DFT results

Q: What does r2SCAN+rVV10//rev-vdW-DF2 give for the reaction CCCH2O* → CCCHO* + H* on Ir(100) (remark: the same calculation in rev-vdW-DF2 missed its lab check)?
A: The Ea from the adsorbed reactant is 0.89 eV.

Task: estimate the rev-vdW-DF2 result for Ru(dmpd)2* → Ru(CH3C(CH)CHC(CH2)CH3)(dmpd)* + H* on Ru(10-15) with 5.9 NH nm⁻² preadsorbed (1.69 nm² cell, dmpd: 2,4-dimethylpentadienyl) (remark: this method missed its lab check on clean surfaces' barriers; the layer rearranges into a higher form than its reference, and a lower one may exist; the search may have missed a lower arrangement of the layer).
Answer: Ea from the adsorbed reactant 0.28 eV and transition-state energy relative to the gas-phase reactant -1.46 eV

Task: estimate the r2SCAN+rVV10//rev-vdW-DF2 result for the reaction CHCHCHCHCCHCH* → CHCHCCHCHCHC* + H* on Rh(100) (remark: the same calculation in rev-vdW-DF2 missed its lab check).
Answer: Ea from the adsorbed reactant 0.55 eV

Task: estimate the optB88-vdW//rev-vdW-DF2 result for the dissociation of adsorbed CH3CH2I into adsorbed C2H5 and I on Br-precovered Mo(110) (5.3 Br atoms per nm²) (surface cell area 1.12 nm²) (remark: the same calculation in rev-vdW-DF2 missed its lab check on clean surfaces' barriers; the layer rearranges into a higher form than its reference, and a lower one may exist).
Answer: Ea from the adsorbed reactant 0.39 eV, reverse activation energy relative to the separately adsorbed products 1.59 eV and change in transition-state energy from the clean surface, with both energies relative to the gas 0.66 eV

Task: estimate the RPBE//rev-vdW-DF2 result for MeC(NMe)(NHMe)* → MeC(NMe)2* + H* on Al/Ru-terminated RuAl(110) (HMe-amd: N,N'-dimethylacetamidine, Me-amd: N,N'-dimethylacetamidinate).
Answer: Ea from the adsorbed reactant 0.60 eV and transition-state energy relative to the gas-phase reactant 0.17 eV

Q: What does RPBE//rev-vdW-DF2 give for the elementary step CH2CH* + * → C2H2* + H* on NiAl(100) with Al termination?
A: The Ea from the adsorbed reactant is 0.61 eV.